First-principles data

We ran HSE06 on a nearest-neighbor Ba_Hf–F_i pair in monoclinic HfO2 (charge state 0, total spin 1/2, approximate point group C1) (remark: a lower, rearranged state exists) and found that its combined contribution of all barium atoms to the net spin magnetisation is 0.04 electrons, its combined contribution of all fluorine atoms to the net spin magnetisation is 0.00 electrons, its combined contribution of all hafnium atoms to the net spin magnetisation is -0.03 electrons and its combined contribution of all oxygen atoms to the net spin magnetisation is 0.99 electrons.